Mo(110)-(2×1) with 0.5 ML of O in threefold hollow sites, surface O atom (bonded to 3 Mo, and to Hf of the adsorbate; 0.1 Å above the adsorbate-free surface's top heavy atom; one of 2 alike) beside intact adsorbed HfCl4, coverage = 0.89/nm2
functional: r²SCAN ΔSCF on r²SCAN+rVV10 geometries
remark: its lab check passed, but had no case like this; at best metastable, as a reacted form is lower
O 1s BE (vs. EF, one-point calibration to experiment): 530.73 eV